orthorhombic titanium orthosilicate (Cmmm, no. 65) by DFT-PBE -> lowest optical phonon at the zone centre (negative if imaginary) -32.34 cm⁻¹
TiSiC2 (P-4m2) by DFT (LDA) -> lowest optical phonon at the zone centre (negative if imaginary) 259.2 cm⁻¹